Simulation summary

| crystal | symmetry | case | functional | remark | calculated band gap Eg [eV] |
|---|---|---|---|---|---|
| BaTaSbO6 | P312 | - | HSE06 | - | 4.43 |
| Zr3S4Te2 | P3m1 | at 3 GPa | HSE06+D3(BJ) | - | 0.00 |
| ZnGeO3 | Cmcm | - | optB88-vdW | doubtful | 1.10 |
| La6In2GaGe | F222 | - | HSE06 | - | 0.00 |
| Mn2GeBr6 | C2/m | - | HSE06 | - | 3.62 |
| InAl3P3As | Pmm2 | - | LDA | - | 1.24 |
| Nb5Mn | P4/mmm | - | HSE06 | - | 0.00 |
| Au2BiScSe4 | Amm2 | - | PBE0 | doubtful | 1.49 |
| Pd7PbP2 | I4/mmm | ε_biax = -1.2% in the (001) plane | PBEsol | - | 0.00 |
| BaSr2MgBi2O | I4mm | - | PBEsol | doubtful: the gap is so narrow that the bands may be crossed or inverted | 0.03 |
| ScGeNO2 | I212121 | - | PBE0 | - | 3.47 |
| Hf2Ni6B | Fm-3m | - | TPSS | - | 0.00 |
| TiInBr6 | R-3 | - | MVS | - | 0.00 |
| NaScW2O8 | P-3m1 | keeping the NaAlW2O8 lattice | HSE06 | - | 5.79 |
| MnFeGe2 | P4/mmm | ε_biax = -1.5% in the (100) plane | N12 | - | 0.00 |
| CaCu | P63/mmc | keeping the SrCu lattice | HSE06 | - | 0.00 |